Calculated properties

spin-polarized r²SCAN+rVV10 on geometries relaxed without spin predicts that a shorted Hf₀.₅Zr₀.₅O₂ FeCAP (Pca21 phase, (001) orientation) with RuAl(110) on both sides (8 cation planes thick, ordered, RuAl in the CsCl structure strained to the film, abrupt single-domain, cubic fluorite reference for P, 1/2 O excess per outermost cation at the top interface, P oriented toward the top interface) (remark: not checked against measurements; includes any change in the interface's reconstruction) has an energy relative to the stoichiometric interface (O₂ reference at 0 K, uncorrected) of -4.06 eV per O added.